DFT results

1. SrPd2Pb2 in #129, in the SrPd2Sn2 lattice: MS2 density of states within about 0.2 eV of the Fermi level 0.509 states/eV per atom
2. SrTiO3 (strontium titanate) in #161: DFT-HSE06 calculated band gap 3.6 eV; vs measured: SrTiO3 (Pm-3m): band gap 3.2 eV (298 K)
3. AgAlS2 (silver aluminum sulfide) in #33, uniaxially strained by +3% along [001]: DFT-PBEsol energy relative to the unstrained cell 5.190 meV/atom, uniaxial stress, positive in tension 2.720 GPa
4. ordered Hg0.25Zn0.75S in #156, (0001) in-plane biaxial strain of +2%, no out-of-plane cell relaxation: evGW0@r2SCAN calculated band gap 2.0 eV